{"compound": "ATO-structured SiO2 (number of CF2 bridges = 12)", "method": "r²SCAN-D4", "bulk modulus under uniform strain [GPa]": 44.1, "magnitude of the H2O adsorption energy [kJ/mol]": 24.1}